formula, symmetry, case, method, remark, result
Zn2GeSiN4, I-42m, holes, HSE06 with spin–orbit coupling, -, thermoelectric power (TEP) at 600 K with doping of 1e+18 per cubic centimetre 750 μV K⁻¹; thermoelectric power (TEP) at 600 K with doping of 1e+19 per cubic centimetre 551 μV K⁻¹; thermoelectric power (TEP) at 600 K with doping of 1e+20 per cubic centimetre 355 μV K⁻¹; thermoelectric power (TEP) at 600 K with doping of 1e+21 per cubic centimetre 173 μV K⁻¹
CuGePS, R3m, holes, HSE06 with spin–orbit coupling, -, thermoelectric power (TEP) at 600 K with doping of 1e+18 per cubic centimetre 540 μV K⁻¹; thermoelectric power (TEP) at 600 K with doping of 1e+19 per cubic centimetre 398 μV K⁻¹; thermoelectric power (TEP) at 600 K with doping of 1e+20 per cubic centimetre 209 μV K⁻¹; thermoelectric power (TEP) at 600 K with doping of 1e+21 per cubic centimetre 70 μV K⁻¹
ZnInAlSe4, I-4, electron carriers, r2SCAN with spin–orbit coupling, -, thermoelectric power (TEP) at 600 K with doping of 1e+18 per cubic centimetre -378 μV K⁻¹; thermoelectric power (TEP) at 600 K with doping of 1e+19 per cubic centimetre -192 μV K⁻¹; thermoelectric power (TEP) at 600 K with doping of 1e+20 per cubic centimetre -75 μV K⁻¹
La4Zr3O12, P-1, holes, HSE06 with spin–orbit coupling, -, thermoelectric power (TEP) at 600 K with doping of 1e+18 per cubic centimetre 808 μV K⁻¹; thermoelectric power (TEP) at 600 K with doping of 1e+19 per cubic centimetre 609 μV K⁻¹; thermoelectric power (TEP) at 600 K with doping of 1e+20 per cubic centimetre 411 μV K⁻¹; thermoelectric power (TEP) at 600 K with doping of 1e+21 per cubic centimetre 215 μV K⁻¹
Sm2SCl4, C2/c, electron carriers, r2SCAN with spin–orbit coupling, -, thermoelectric power (TEP) at 600 K with doping of 1e+18 per cubic centimetre -752 μV K⁻¹; thermoelectric power (TEP) at 600 K with doping of 1e+19 per cubic centimetre -554 μV K⁻¹; thermoelectric power (TEP) at 600 K with doping of 1e+20 per cubic centimetre -356 μV K⁻¹; thermoelectric power (TEP) at 600 K with doping of 1e+21 per cubic centimetre -164 μV K⁻¹
NaNbN2, R-3m, holes, r2SCAN with spin–orbit coupling, -, thermoelectric power (TEP) at 600 K with doping of 1e+18 per cubic centimetre 648 μV K⁻¹; thermoelectric power (TEP) at 600 K with doping of 1e+19 per cubic centimetre 451 μV K⁻¹; thermoelectric power (TEP) at 600 K with doping of 1e+20 per cubic centimetre 263 μV K⁻¹; thermoelectric power (TEP) at 600 K with doping of 1e+21 per cubic centimetre 128 μV K⁻¹
AgCuZnSiTe4, I-4, holes, HSE06 with spin–orbit coupling, -, thermoelectric power (TEP) at 600 K with doping of 1e+18 per cubic centimetre 515 μV K⁻¹; thermoelectric power (TEP) at 600 K with doping of 1e+19 per cubic centimetre 326 μV K⁻¹; thermoelectric power (TEP) at 600 K with doping of 1e+20 per cubic centimetre 169 μV K⁻¹; thermoelectric power (TEP) at 600 K with doping of 1e+21 per cubic centimetre 67 μV K⁻¹
TiFeRhAl, F-43m, holes, r2SCAN with spin–orbit coupling, "The undoped crystal's own electrons and holes change the coefficient by 10 μV/K or more up to 10¹⁹ per cm³ at 600 K and up to 10²⁰ at 900 K, and the second set's often at heavier doping and lower temperature too. Those values hang on the gap, and on giving electrons and holes the same relaxation time. HSE06 gives these bands a gap of 1.28 eV", thermoelectric power (TEP) at 600 K with doping of 1e+18 per cubic centimetre 97 μV K⁻¹; thermoelectric power (TEP) at 600 K with doping of 1e+19 per cubic centimetre 245 μV K⁻¹; thermoelectric power (TEP) at 600 K with doping of 1e+20 per cubic centimetre 194 μV K⁻¹; thermoelectric power (TEP) at 600 K with doping of 1e+21 per cubic centimetre 62 μV K⁻¹